First-principles data

| Formula | Space group | Case | Functional | Remark | Result | lab value |
|---|---|---|---|---|---|---|
| BaLaNb2O6 | Fm-3m, #225 | - | r2SCAN | - | degree of current spin polarization (negative when minority-spin dominated) 0.0 %; smallest principal value of the plasma frequency tensor 4.01 eV; ω_p (maximum over directions) 4.01 eV; ρ × λ 17.6 10⁻¹⁶ Ω m²; ρλ figure of merit along the optimum axis 17.6 10⁻¹⁶ Ω m²; ρλ figure of merit along the least favorable axis 17.6 10⁻¹⁶ Ω m² | - |
| CaNiN | P42/mmc | - | r2SCAN | - | temperature coefficient of resistivity (TCR) due to electron-phonon scattering at 300 K, calculated with r2SCAN 0.45 % per K; electron–phonon resistivity ρ_e-ph at 300 K times mass density 18.4 μΩ cm g/cm³ | - |
| strontium tellurite | Ama2, #40 | - | r2SCAN | - | mass density 5.26 g/cm³; energy above the convex hull of competing phases 37 meV per atom; cohesive energy 4.59 eV/atom | SrTeO3 (phase not stated): density = 4.82 g/cm³ |
| NaSb | P4/mmm, #123 | - | r2SCAN | - | mass density 4.68 g/cm³; energy above the convex hull of competing phases 45 meV per atom; cohesive energy 2.22 eV/atom; electronic DOS g(E_F) 0.29 per eV per atom | NaSb (monoclinic, P21/c): density = 4.03 g/cm³ (calculated density) |
| NaTlO2 | R-3m, #166 | - | r2SCAN | - | CBM effective mass 0.27 m₀ | - |
| K2NbO3(OH) | Pc | - | HSE06 | - | theoretical direct band gap 4.25 eV | - |
| RuPtP | F-43m, #216 | - | r2SCAN | - | line resistivity at 8 nm linewidth and 300 K (square cross-section, r2SCAN) 14.3 uOhm cm | - |
| BaFe4Sb12 | Im-3 | - | r2SCAN | - | cell volume per atom 23.3 A^3/atom | - |
| NbPSe | Immm, #71 | - | phonons alone in r2SCAN, at 300 K | - | mean free path of conduction electrons at 300 K with the r2SCAN meta-GGA 4.7 nm | - |
| RaBaBi | I4/mmm, #139 | - | r2SCAN | - | enthalpy of formation -0.90 eV/atom | - |
| Ta2FeH2 | I4/mmm, #139 | - | r2SCAN | - | maximum atomic magnetic moment μ_max 2.03 μB; saturation magnetisation μ_0M_s 0.00 T; magnitude of the spin polarization at the Fermi level 0.0 %; min(E_non-FM) − E_FM -14 meV per magnetic atom | - |
| Na2BaTi2N4 | I41/acd, #142 | - | r2SCAN | - | cell volume per atom 15.6 A^3/atom | - |
| CaCd2 | P63/mmc | - | r2SCAN, for the best-conducting or the mean polarisation | - | lowest plasmon energy for the electric field along the most conductive direction or averaged over directions 8.96 eV | - |
| LuHSe | P63/mmc | - | HSE06 | - | theoretical bandgap 2.76 eV | - |
| chalcopyrite BeCN2 | - | - | time-dependent r2SCAN | - | main EELS peak energy (TDDFT) 31.1 eV | - |
| LaRuIr2Ga2 | Cmmm, #65 | - | a learned potential, harmonic, on a structure that the potential relaxed and DFT didn't | - | MLIP-predicted lowest ω_opt(Γ) (< 0 if imaginary) -40 1/cm; MLIP highest zone-center phonon frequency without the non-analytical correction 289 1/cm; lowest phonon frequency at cell-doubling wavevectors from a machine-learning potential (negative if imaginary) -14 1/cm; wavenumber of the largest imaginary mode from a machine-learned force field (written as negative, 0 if absent) -40 1/cm; MLIP maximum phonon frequency 311 1/cm | - |
| LaAlSiH | P3m1, #156 | - | r2SCAN | - | mass density 4.54 g/cm³; energy above the convex hull of competing phases 12 meV per atom; cohesive energy 4.23 eV/atom; electronic DOS g(E_F) 0.44 per eV per atom | - |
| Ca2MnCdSb2F2 | P-4m2, #115 | - | r2SCAN | - | cell volume per atom 21.0 A^3/atom | - |
| ScAuSi | P63mc, #186 | element: Au | PBEsol, harmonic | - | softest optical mode frequency at q = 0 in GGA-PBEsol (negative if unstable) 85 1/cm; PBEsol maximum zone-center phonon frequency without the nonanalytic term 313 1/cm; PBEsol frequency of the softest cell-doubling mode (negative values denote imaginary modes) 62 1/cm; most negative phonon frequency (PBEsol, 0 if no imaginary modes) 0 1/cm; highest phonon frequency calculated with PBEsol 348 1/cm; average phonon frequency (PBEsol) 193 1/cm | - |
| Pb2CdAuO6 | Cmmm, #65 | wavelength: 633, thickness: 200 | PBEsol | - | CIELAB a* 1; yellowness (b*) -4; C* 4; solar absorption efficiency of a flat surface 72 %; daylight transmittance at a film thickness of 200 nm 4 %; width of the hyperbolic energy window 0.56 eV | - |
| RbLiTeO3 | R3m | - | r2SCAN | - | mass density 3.88 g/cm³; cohesive energy 3.80 eV/atom | - |
| Ge2ICl3 | P21/m | - | r2SCAN+rVV10 | - | total magnetic moment per atom 0.00 μB/atom | - |
| zirconium vanadate | R-3m, #166 | - | r2SCAN | - | total magnetic moment per atom 0.00 μB/atom | - |
| YbAg4 | Pnma, #62 | - | PBE | - | mass density 9.60 g/cm³; energy above the convex hull of competing phases 37 meV per atom; cohesive energy 2.54 eV/atom; electronic DOS g(E_F) 0.61 per eV per atom | - |
| Li3Pb | Fm-3m, #225 | - | anisotropic Eliashberg theory in PBEsol | - | critical temperature within the anisotropic Migdal–Eliashberg formalism 0.5 K | - |
| brizziite (sodium antimonate) | - | gap: HSE06, wavelength: 589, thickness: 500 | r2SCAN with independent particles and HSE06's gap, where absorption reaches 1 per μm | by direct transitions alone, 0.41 eV above the indirect gap | photon energy at which the absorption coefficient reaches 1 μm⁻¹ 5.10 eV | - |
| TlBaI3 | Cmcm, #63 | - | r2SCAN+rVV10 | - | enthalpy of formation -1.48 eV/atom | - |
| Be(NH2)2 | I-42d, #122 | - | optB86b-vdW | - | mass density 1.38 g/cm³; energy above the convex hull of competing phases 16 meV per atom | - |
| Hg2SbBr | Pmma, #51 | - | r2SCAN+D4 | - | total magnetic moment per atom 0.00 μB/atom | - |
| WSbAsO6 | Pc | - | r2SCAN | - | enthalpy of formation -1.76 eV/atom | - |
| LiIn2Te3I | Cm, #8 | - | r2SCAN+rVV10 | without LO-TO splitting | highest Γ-point phonon frequency 330 1/cm | - |
| ScCrC2 | Pmmn | - | r2SCAN | - | enthalpy of formation -0.37 eV/atom | - |